Relaxed structures from a DFT study of one Ta atom on free-standing pristine monolayer 1H-WSe2, at 2% biaxial tension

They can include metastable forms and reference structures, such as a clean host or a free molecule. Learned potentials proposed many of the starting structures, and made any amorphous part.

A slab (Se54TaW27, net moment 3 μB), relaxed in r2SCAN+rVV10:
82
Lattice="15.1432 8.743 0 -15.1432 8.743 0 0 0 17" pbc="T T F"
Se -3.373 3.871 5.908
Se -0.003 3.875 5.906
Se 3.366 3.874 5.905
Se -8.412 6.782 5.903
Se -5.05 6.782 5.907
Se -1.685 6.778 5.914
Se 1.679 6.779 5.913
Se 5.044 6.783 5.906
Se 8.407 6.782 5.903
Se -13.456 9.704 5.913
Se -10.085 9.693 5.897
Se -6.728 9.697 5.905
Se -3.366 9.693 5.909
Se -0.002 9.691 5.914
Se 3.361 9.694 5.909
Se 6.723 9.698 5.905
Se 10.08 9.694 5.898
Se 13.451 9.705 5.913
Se -8.414 12.612 5.904
Se -5.046 12.611 5.909
Se -1.681 12.603 5.911
Se 1.675 12.603 5.913
Se 5.04 12.611 5.911
Se 8.409 12.613 5.906
Se -3.376 15.521 5.903
Se -0.002 15.513 5.919
Se 3.371 15.521 5.902
W -0.003 1.947 7.548
W -5.053 4.841 7.549
W 5.046 4.841 7.547
W -10.092 7.752 7.547
W -6.733 7.753 7.547
W 6.728 7.753 7.547
W 10.086 7.755 7.547
W -11.75 10.675 7.533
W -8.413 10.667 7.545
W -5.048 10.666 7.549
W 5.043 10.666 7.55
W 8.407 10.668 7.547
W 11.744 10.671 7.538
W -6.734 13.585 7.546
W 6.729 13.586 7.547
W -1.702 16.493 7.54
W 1.699 16.491 7.54
W -1.682 4.834 7.557
W 1.677 4.836 7.556
W -3.369 7.752 7.551
W -0.002 7.75 7.554
W 3.363 7.752 7.551
W -1.687 10.662 7.555
W 1.682 10.661 7.556
W -3.362 13.581 7.552
W -0.004 13.556 7.56
W 3.356 13.583 7.553
Se -3.378 3.866 9.19
Se -0.002 3.873 9.207
Se 3.372 3.866 9.188
Se -8.412 6.783 9.19
Se -5.053 6.782 9.192
Se -1.687 6.78 9.194
Se 1.682 6.78 9.194
Se 5.048 6.781 9.19
Se 8.407 6.782 9.189
Se -13.473 9.687 9.202
Se -10.085 9.697 9.188
Se -6.731 9.697 9.188
Se -3.372 9.692 9.194
Se -0.003 9.69 9.197
Se 3.366 9.692 9.195
Se 6.725 9.696 9.189
Se 10.078 9.696 9.191
Se 13.469 9.686 9.201
Se -8.413 12.611 9.187
Se -5.052 12.611 9.188
Se -1.692 12.598 9.201
Se 1.685 12.599 9.201
Se 5.046 12.611 9.189
Se 8.407 12.612 9.189
Se -3.38 15.523 9.191
Se -0.004 15.55 9.174
Se 3.373 15.524 9.194
Ta 0.006 17.427 11.103

A slab (Se54TaW27, net moment 3 μB), relaxed in r2SCAN+rVV10:
82
Lattice="15.1432 8.743 0 -15.1432 8.743 0 0 0 17" pbc="T T F"
Se 1.69 0.979 5.918
Se -3.37 3.899 5.897
Se -0.002 3.895 5.903
Se 3.372 3.884 5.914
Se 6.732 3.889 5.914
Se -8.416 6.803 5.908
Se -5.052 6.803 5.905
Se -1.686 6.802 5.905
Se 1.682 6.794 5.913
Se 5.047 6.799 5.909
Se 8.412 6.8 5.911
Se 11.769 6.796 5.905
Se -10.091 9.721 5.909
Se -6.73 9.717 5.909
Se -3.367 9.715 5.908
Se -0.003 9.711 5.908
Se 3.364 9.709 5.907
Se 6.727 9.713 5.906
Se 10.084 9.712 5.902
Se 13.448 9.718 5.911
Se -5.046 12.631 5.915
Se -1.682 12.622 5.911
Se 1.686 12.618 5.9
Se 5.046 12.626 5.904
Se 8.409 12.629 5.904
Se -0.006 15.531 5.914
Se 3.37 15.538 5.903
W -3.392 1.964 7.53
W -0.007 1.963 7.541
W -5.051 4.859 7.545
W -1.685 4.862 7.549
W -6.733 7.773 7.549
W -3.367 7.771 7.548
W -0.006 7.77 7.549
W 13.439 7.761 7.546
W 1.682 10.682 7.549
W 5.045 10.686 7.547
W 8.408 10.686 7.546
W 0.011 13.572 7.543
W 3.363 13.593 7.547
W 6.727 13.598 7.545
W 1.692 16.504 7.539
W 1.681 4.849 7.555
W 5.05 4.862 7.556
W 8.412 4.86 7.554
W -10.098 7.777 7.55
W 3.366 7.769 7.551
W 6.729 7.772 7.55
W 10.096 7.769 7.554
W -11.755 10.694 7.558
W -8.409 10.687 7.555
W -5.048 10.685 7.552
W -1.686 10.681 7.551
W -3.362 13.606 7.557
Se -1.673 0.967 9.203
Se 1.66 0.957 9.177
Se -6.734 3.887 9.186
Se -3.375 3.894 9.187
Se -0.006 3.894 9.197
Se 3.371 3.892 9.2
Se 6.733 3.888 9.196
Se -8.414 6.799 9.188
Se -5.052 6.8 9.188
Se -1.688 6.801 9.192
Se 1.68 6.799 9.19
Se 5.048 6.805 9.195
Se 8.41 6.803 9.194
Se 11.77 6.798 9.205
Se -10.082 9.713 9.2
Se -6.727 9.713 9.194
Se -3.367 9.711 9.193
Se -0.002 9.71 9.191
Se 3.365 9.711 9.19
Se 6.728 9.717 9.19
Se 10.088 9.721 9.186
Se -5.047 12.629 9.194
Se -1.679 12.621 9.192
Se 1.689 12.615 9.194
Se 5.047 12.626 9.189
Se 3.371 15.535 9.189
Se 0.001 15.561 9.194
Ta 0.021 0.016 11.103

A slab (Se54TaW27, net moment 3 μB), relaxed in r2SCAN+rVV10:
82
Lattice="15.1432 8.743 0 -15.1432 8.743 0 0 0 17" pbc="T T F"
Se -3.552 15.429 6.488
Se -5.077 6.861 6.635
Se -0.006 9.693 6.643
Se 3.401 9.659 6.634
Se 8.39 12.635 6.64
Se -1.708 1.174 6.677
Se -3.391 3.949 6.693
Se 6.7 3.868 6.714
Se 5.049 6.74 6.684
Se -8.441 6.82 6.685
Se -1.694 6.819 6.656
Se 1.685 6.765 6.684
Se 8.395 6.792 6.671
Se -6.781 9.747 6.685
Se -3.385 9.742 6.658
Se 6.743 9.683 6.656
Se 10.117 9.763 6.679
Se -5.063 12.617 6.674
Se -1.629 12.623 6.679
Se 1.722 12.579 6.693
Se 5.058 12.609 6.657
Se 0.148 15.437 6.699
Se 3.362 15.533 6.749
Se 3.328 3.802 6.764
Se -0.011 3.885 6.751
Se -10.186 9.723 6.766
Se 1.546 0.892 6.963
W 13.399 7.766 7.859
W -5.107 4.934 8.278
W -1.702 4.929 8.342
W 8.411 4.857 8.325
W 3.382 7.744 8.308
W -6.745 7.802 8.309
W -3.381 7.803 8.292
W -0.009 7.774 8.302
W 6.727 7.751 8.316
W 10.107 7.799 8.274
W 1.72 10.599 8.278
W -5.067 10.693 8.318
W -1.68 10.677 8.301
W 5.066 10.655 8.291
W 8.404 10.694 8.299
W 3.418 13.55 8.343
W -3.333 13.593 8.278
W 6.729 13.591 8.301
W -3.399 2.048 8.387
W 5.028 4.83 8.366
W 1.679 4.864 8.372
W -10.09 7.762 8.373
W -8.445 10.682 8.367
W 0.069 13.514 8.387
W 3.306 1.909 8.459
W -0.164 2.066 8.545
W 1.728 16.312 8.548
Se 11.967 6.911 9.806
Se -6.739 3.896 9.937
Se -3.475 4.063 9.948
Se 8.449 6.815 9.943
Se -5.068 6.853 9.941
Se -3.373 9.728 9.946
Se 0.006 9.702 9.937
Se 3.4 9.671 9.94
Se 6.738 9.7 9.945
Se 1.78 12.448 9.949
Se -5.019 12.653 9.944
Se 3.345 3.889 10.045
Se 6.739 3.892 9.996
Se -8.378 6.782 9.966
Se 1.684 6.837 9.965
Se 5.053 6.792 9.975
Se -1.708 6.87 9.961
Ta 14.331 8.284 10.028
Se -10.102 9.695 10.044
Se -6.736 9.723 9.977
Se 10.064 9.723 9.953
Se -1.689 12.597 9.958
Se 5.096 12.571 9.96
Se -0.016 4.06 10.06
Se 3.517 15.438 10.067
Se -13.585 9.641 10.168
Se -1.905 1.672 10.512
Se 0.492 15.015 10.494

A slab (Se54TaW27, net moment 3 μB), relaxed in r2SCAN+rVV10:
82
Lattice="15.1432 8.743 0 -15.1432 8.743 0 0 0 17" pbc="T T F"
Se -1.695 1.075 6.206
Se 1.7 1.08 6.2
Se -6.718 3.889 6.236
Se 6.716 3.889 6.236
Se -8.326 6.782 6.212
Se -5.012 6.81 6.245
Se 5.009 6.812 6.245
Se 8.323 6.782 6.212
Se -10.068 9.718 6.239
Se -6.709 9.722 6.245
Se 6.707 9.723 6.245
Se 10.066 9.717 6.239
Se -3.523 15.442 6.152
Se 3.516 15.445 6.155
Se -3.375 3.895 6.251
Se 0 3.922 6.255
Se 3.375 3.898 6.251
Se -1.672 6.815 6.267
Se 1.67 6.816 6.266
Se -3.347 9.738 6.281
Se 3.344 9.739 6.281
Se -0.002 9.753 6.316
Se -5.051 12.616 6.287
Se 5.047 12.618 6.287
Se -1.613 12.704 6.432
Se 1.609 12.704 6.432
Se -0.002 15.637 6.768
W -13.029 7.937 7.804
W 13.021 7.927 7.805
W -3.378 1.95 7.885
W 0.007 2.017 7.918
W 3.376 1.953 7.885
W -8.373 4.864 7.888
W -5.046 4.868 7.89
W -1.686 4.864 7.904
W 1.685 4.866 7.904
W 5.045 4.87 7.89
W 8.37 4.864 7.888
W -9.986 7.737 7.856
W 9.983 7.736 7.856
W -6.695 7.772 7.884
W -3.355 7.778 7.909
W -0.001 7.777 7.925
W 3.352 7.779 7.908
W 6.692 7.773 7.884
W -8.398 10.694 7.882
W -5.057 10.674 7.916
W 5.054 10.676 7.916
W 8.396 10.694 7.881
W -1.706 10.685 7.967
W 1.703 10.685 7.966
W -3.417 13.615 7.957
W 3.412 13.616 7.957
W -0.002 13.559 8.25
Ta -0.003 16.491 9.276
Se -6.715 3.883 9.534
Se -3.382 3.887 9.535
Se 3.381 3.89 9.536
Se 6.713 3.884 9.535
Se -8.346 6.796 9.536
Se -5.034 6.801 9.541
Se 5.032 6.802 9.541
Se 8.343 6.796 9.536
Se -10.058 9.699 9.505
Se -6.739 9.708 9.541
Se 6.736 9.709 9.54
Se 10.057 9.698 9.505
Se -1.678 1.03 9.619
Se 1.683 1.032 9.624
Se 0 3.933 9.561
Se -11.632 6.833 9.567
Se -1.687 6.798 9.556
Se 1.685 6.799 9.557
Se 11.625 6.829 9.57
Se -3.396 9.691 9.578
Se -0.001 9.7 9.592
Se 3.394 9.693 9.577
Se -5.115 12.623 9.558
Se 5.112 12.624 9.557
Se -1.824 12.553 9.667
Se 1.82 12.553 9.667
Se 0.001 14.719 10.848

A slab (Se54TaW27, net moment 5 μB), relaxed in r2SCAN+rVV10:
82
Lattice="15.1432 8.743 0 -15.1432 8.743 0 0 0 17" pbc="T T F"
Se 0.01 4.085 6.848
Se -11.598 6.699 6.774
Se -8.309 6.724 6.847
Se 11.519 6.663 6.753
Se 1.657 7.067 6.754
Se -13.233 9.608 6.813
Se -9.893 9.584 6.766
Se 13.209 9.572 6.795
Se -3.362 9.744 6.844
Se 6.682 9.682 6.844
Se 3.247 3.842 6.921
Se 6.659 3.85 6.858
Se -3.354 3.856 6.852
Se 8.277 6.747 6.853
Se -4.999 6.775 6.859
Se 4.965 6.787 6.857
Se -1.679 6.881 6.861
Se 9.989 9.648 6.861
Se -6.681 9.67 6.853
Se -0.034 9.84 6.852
Se 3.349 9.796 6.856
Se -5.135 12.576 6.853
Se 5.087 12.6 6.853
Se 8.441 12.579 6.859
Se -1.722 12.694 6.86
Se 1.663 12.702 6.859
Se -0.042 15.669 6.929
Ta -0.103 0.449 8.497
W 1.379 2.776 8.5
W -5.015 4.822 8.5
W 4.986 4.846 8.501
W 8.324 4.808 8.501
W -1.74 4.932 8.499
W 1.594 5.326 8.5
W -13.125 7.611 8.499
W 12.997 7.59 8.499
W -9.97 7.691 8.5
W -6.673 7.729 8.501
W 9.958 7.674 8.501
W -3.352 7.82 8.5
W 6.633 7.752 8.502
W 0.006 7.915 8.5
W 3.322 7.858 8.501
W -11.424 10.443 8.499
W -8.368 10.63 8.5
W 8.35 10.631 8.501
W -5.047 10.658 8.501
W 5.051 10.688 8.502
W 11.647 10.662 8.498
W -1.723 10.759 8.501
W 1.663 10.773 8.501
W -3.484 13.57 8.501
W 3.42 13.587 8.5
W 6.777 13.551 8.501
W -0.033 13.663 8.5
Se 3.246 3.841 10.079
Se 6.658 3.849 10.144
Se -3.353 3.855 10.145
Se 0.008 4.084 10.149
Se 8.278 6.747 10.15
Se -4.998 6.775 10.141
Se 4.965 6.786 10.146
Se -1.68 6.88 10.138
Se 9.991 9.649 10.139
Se -6.682 9.67 10.149
Se -0.034 9.84 10.149
Se 3.348 9.796 10.146
Se -5.135 12.576 10.15
Se 5.087 12.601 10.15
Se 8.442 12.579 10.142
Se -1.722 12.695 10.141
Se 1.663 12.703 10.142
Se -0.042 15.669 10.069
Se -11.6 6.701 10.225
Se -8.31 6.725 10.154
Se 11.52 6.664 10.247
Se 1.656 7.066 10.247
Se -13.234 9.608 10.184
Se -9.894 9.584 10.234
Se 13.211 9.574 10.2
Se -3.362 9.743 10.158
Se 6.682 9.682 10.16

A slab (Se54TaW27, net moment 3 μB), relaxed in r2SCAN+rVV10:
82
Lattice="15.1432 8.743 0 -15.1432 8.743 0 0 0 17" pbc="T T F"
Se -1.689 1.263 6.797
Se -0.014 4.181 6.753
Se -11.604 6.698 6.774
Se 5.021 6.786 6.843
Se -5.047 6.862 6.842
Se -5.295 12.522 6.754
Se 1.893 12.522 6.766
Se 5.162 12.581 6.847
Se 0.203 15.402 6.815
Se 1.55 0.948 6.93
Se -6.676 3.89 6.859
Se 3.285 3.89 6.86
Se 6.602 3.856 6.852
Se -3.365 4.014 6.861
Se -8.372 6.784 6.852
Se 8.342 6.761 6.862
Se -1.708 6.948 6.852
Se 1.681 6.905 6.852
Se -10.172 9.698 6.859
Se -6.812 9.692 6.855
Se 3.425 9.698 6.853
Se 6.773 9.688 6.86
Se 10.124 9.723 6.853
Se -3.398 9.796 6.856
Se -0.008 9.798 6.858
Se -1.707 12.757 6.922
Se -3.536 15.44 6.85
W 3.291 1.942 8.5
W -3.414 2.071 8.5
W -0.079 2.438 8.5
W -8.35 4.845 8.501
W 8.288 4.784 8.501
W -5.035 4.943 8.5
W 4.96 4.859 8.5
W -1.67 5.029 8.5
W 1.645 4.979 8.5
W -10.06 7.734 8.5
W 6.692 7.739 8.501
W -6.734 7.772 8.5
W 3.386 7.787 8.501
W 9.999 7.788 8.5
W -3.401 7.869 8.501
W -0.005 7.877 8.501
Ta 14.699 8.612 8.5
W -8.502 10.663 8.5
W -5.147 10.684 8.501
W -1.707 10.748 8.501
W 1.751 10.678 8.501
W 5.11 10.661 8.501
W 8.456 10.679 8.5
W -3.819 13.446 8.501
W 0.384 13.418 8.5
W 3.494 13.535 8.5
W -1.718 14.907 8.501
W 1.987 16.308 8.5
Se 1.549 0.947 10.069
Se -6.676 3.89 10.142
Se 3.285 3.89 10.141
Se 6.601 3.856 10.149
Se -3.364 4.013 10.14
Se -8.372 6.784 10.149
Se 8.342 6.761 10.139
Se -1.708 6.947 10.149
Se 1.681 6.905 10.149
Se -10.172 9.698 10.142
Se -6.813 9.692 10.146
Se 3.425 9.698 10.149
Se 6.773 9.688 10.141
Se 10.124 9.722 10.147
Se -3.398 9.796 10.145
Se -0.008 9.798 10.144
Se -1.707 12.757 10.079
Se -1.689 1.262 10.202
Se -0.015 4.181 10.247
Se -11.605 6.699 10.226
Se 5.021 6.786 10.158
Se -5.047 6.862 10.159
Se -5.294 12.522 10.247
Se 1.893 12.522 10.235
Se 5.162 12.581 10.154
Se -3.536 15.44 10.151
Se 0.203 15.403 10.186

A slab (Se54TaW27, net moment 3 μB), relaxed in r2SCAN+rVV10:
82
Lattice="15.1432 8.743 0 -15.1432 8.743 0 0 0 17" pbc="T T F"
Se -1.697 0.979 6.073
Se -6.748 3.895 6.063
Se -3.379 3.891 6.062
Se -0.014 3.888 6.069
Se 3.356 3.887 6.069
Se 6.721 3.891 6.062
Se -11.803 6.814 6.129
Se -8.427 6.81 6.069
Se -5.059 6.806 6.058
Se -1.694 6.806 6.058
Se 1.671 6.798 6.063
Se 5.036 6.805 6.058
Se 8.402 6.806 6.058
Se 11.769 6.81 6.069
Se -13.473 9.704 6.129
Se -10.105 9.721 6.074
Se -6.741 9.723 6.062
Se -3.376 9.721 6.058
Se -0.01 9.719 6.062
Se 3.352 9.719 6.062
Se 6.718 9.72 6.058
Se 10.083 9.723 6.062
Se -5.053 12.639 6.063
Se -1.689 12.635 6.069
Se 1.671 12.633 6.074
Se 5.032 12.635 6.069
Se 0.003 15.558 6.129
W -3.383 1.953 7.711
W -0.038 1.96 7.724
W 3.378 1.96 7.725
W -8.426 4.864 7.712
W -5.061 4.865 7.703
W -1.699 4.869 7.705
W 1.671 4.861 7.712
W 5.041 4.868 7.706
W 8.404 4.865 7.703
W -10.084 7.793 7.725
W -6.735 7.779 7.705
W -3.376 7.778 7.701
W -0.012 7.774 7.703
W 3.355 7.774 7.703
W 6.719 7.777 7.701
W 10.077 7.779 7.705
W 13.426 7.795 7.724
W -8.418 10.695 7.712
W -5.056 10.693 7.703
W -1.696 10.685 7.705
W 1.671 10.685 7.711
W 5.039 10.685 7.705
W 8.398 10.692 7.703
W -3.374 13.607 7.712
W -0.009 13.579 7.724
W 3.352 13.579 7.724
W -13.472 7.777 7.785
Se -6.74 3.891 9.348
Se -3.383 3.899 9.349
Se 6.725 3.898 9.349
Se -5.054 6.806 9.347
Se -1.697 6.81 9.347
Se 1.671 6.807 9.348
Se 5.039 6.81 9.347
Se 8.397 6.806 9.347
Se -6.733 9.723 9.349
Se -3.379 9.716 9.347
Se -0.014 9.712 9.349
Se 3.356 9.712 9.349
Se 6.721 9.716 9.347
Se 10.075 9.722 9.349
Se -5.06 12.634 9.348
Se -1.715 0.99 9.373
Se 1.67 1.071 9.439
Se -0.023 3.912 9.359
Se 3.365 3.912 9.359
Se -11.709 6.76 9.437
Se -8.401 6.805 9.359
Se 11.743 6.806 9.359
Se -10.087 9.731 9.373
Se -1.706 12.615 9.359
Se 1.671 12.612 9.373
Se 5.049 12.614 9.359
Se -0.093 15.503 9.438
Ta -13.473 7.778 10.943

A slab (Se54TaW27, net moment 3 μB), relaxed in r2SCAN+rVV10:
82
Lattice="15.1432 8.743 0 -15.1432 8.743 0 0 0 17" pbc="T T F"
Se -3.431 15.5 5.744
Se 3.424 15.5 5.744
Se -0.004 15.578 5.731
Se -1.682 1.016 5.787
Se 1.675 1.017 5.786
Se -6.725 3.892 5.822
Se -3.371 3.884 5.836
Se -0.004 3.9 5.833
Se 3.364 3.884 5.836
Se 6.718 3.892 5.822
Se -8.396 6.801 5.812
Se -5.039 6.809 5.831
Se -1.683 6.81 5.841
Se 1.676 6.81 5.841
Se 5.032 6.809 5.831
Se 8.389 6.801 5.812
Se -10.101 9.728 5.81
Se -6.731 9.718 5.823
Se -3.356 9.733 5.831
Se -0.004 9.734 5.833
Se 3.349 9.733 5.831
Se 6.724 9.718 5.823
Se 10.094 9.728 5.81
Se -5.058 12.621 5.812
Se 5.051 12.621 5.812
Se -1.646 12.673 5.832
Se 1.639 12.673 5.832
W -13.418 7.765 7.343
W 13.411 7.765 7.344
W -10.098 7.773 7.434
W 10.091 7.773 7.434
W -3.374 13.614 7.442
W 3.366 13.614 7.442
W -0.004 1.951 7.462
W -8.413 4.858 7.457
W -5.051 4.864 7.474
W -1.685 4.858 7.48
W 1.678 4.858 7.48
W 5.044 4.864 7.474
W 8.406 4.858 7.457
W -6.73 7.776 7.466
W -3.365 7.788 7.477
W -0.004 7.79 7.481
W 3.358 7.788 7.477
W 6.722 7.776 7.466
W -11.781 10.668 7.462
W -8.419 10.69 7.462
W -5.05 10.693 7.466
W -1.676 10.719 7.469
W 1.669 10.719 7.469
W 5.043 10.693 7.466
W 8.412 10.69 7.462
W 11.774 10.667 7.462
W -0.004 13.749 7.478
Se -6.738 3.889 9.109
Se -3.373 3.875 9.111
Se -0.004 3.889 9.119
Se 3.366 3.875 9.111
Se 6.731 3.889 9.109
Se -8.427 6.804 9.095
Se -5.05 6.811 9.116
Se -1.686 6.811 9.12
Se 1.679 6.811 9.12
Se 5.043 6.811 9.116
Se 8.42 6.804 9.095
Se -13.494 9.688 9.145
Se -10.093 9.701 9.098
Se -6.734 9.721 9.106
Se -3.359 9.744 9.114
Se -0.004 9.749 9.119
Se 3.352 9.744 9.114
Se 6.727 9.721 9.106
Se 10.086 9.701 9.098
Se 13.487 9.688 9.145
Se -5.046 12.64 9.098
Se 5.038 12.64 9.098
Se -1.662 12.708 9.096
Se 1.655 12.708 9.096
Se -3.35 15.541 9.065
Se 3.343 15.541 9.065
Ta -0.003 16.344 9.373
Se -0.005 15.006 11.269

A slab (Se54TaW27, net moment 3 μB), relaxed in r2SCAN+rVV10:
82
Lattice="15.1432 8.743 0 -15.1432 8.743 0 0 0 17" pbc="T T F"
Se -1.699 1.217 6.815
Se -3.349 4.121 6.766
Se 0.002 4.087 6.774
Se 8.2 6.64 6.754
Se 11.606 6.704 6.85
Se -1.664 6.923 6.847
Se -6.752 9.698 6.843
Se 3.423 9.685 6.842
Se 0.252 15.392 6.798
Se 3.617 15.383 6.753
Se 3.316 3.828 6.859
Se -8.319 6.746 6.851
Se 4.99 6.741 6.855
Se 1.693 6.844 6.851
Se -5.029 6.86 6.852
Se -13.544 9.611 6.93
Se -10.128 9.643 6.859
Se 6.788 9.645 6.856
Se 10.198 9.629 6.922
Se -3.363 9.765 6.859
Se 0.034 9.759 6.859
Se -8.5 12.532 6.852
Se 5.166 12.533 6.852
Se -5.114 12.587 6.861
Se -1.658 12.65 6.854
Se 1.797 12.566 6.861
Se 8.485 12.58 6.857
W -0.023 2.309 8.5
W -3.327 2.367 8.5
W 4.987 4.792 8.5
W 8.291 4.786 8.5
W -5.017 4.92 8.5
W 1.672 4.907 8.5
W -1.671 5.001 8.5
W 9.738 7.456 8.5
W -10.005 7.679 8.5
W 6.682 7.686 8.5
W -6.703 7.782 8.5
W -3.352 7.838 8.5
W 0.024 7.832 8.5
W 3.367 7.769 8.5
W 12.055 8.544 8.501
W -11.812 10.622 8.5
W -8.452 10.61 8.5
W 5.118 10.606 8.5
W 8.459 10.634 8.5
W -5.091 10.669 8.5
W -1.664 10.727 8.5
W 1.767 10.654 8.5
W -3.396 13.509 8.5
W 0.09 13.494 8.5
W 3.523 13.525 8.5
W 6.822 13.543 8.5
W 2.076 16.199 8.5
Ta -0.332 17.167 8.5
Se 3.316 3.828 10.141
Se -8.319 6.747 10.148
Se 4.99 6.74 10.145
Se 1.693 6.844 10.149
Se -5.029 6.86 10.148
Se -13.544 9.611 10.07
Se -10.128 9.643 10.141
Se 6.788 9.645 10.145
Se 10.198 9.629 10.079
Se -3.364 9.765 10.141
Se 0.034 9.759 10.141
Se -8.5 12.532 10.148
Se 5.166 12.533 10.148
Se -5.114 12.587 10.139
Se -1.658 12.65 10.147
Se 1.797 12.566 10.139
Se 8.485 12.58 10.143
Se -1.699 1.217 10.186
Se -3.349 4.121 10.234
Se 0.002 4.087 10.226
Se 8.2 6.64 10.247
Se 11.606 6.704 10.151
Se -1.664 6.923 10.153
Se -6.752 9.698 10.157
Se 3.423 9.684 10.158
Se 0.252 15.392 10.202
Se 3.617 15.383 10.247
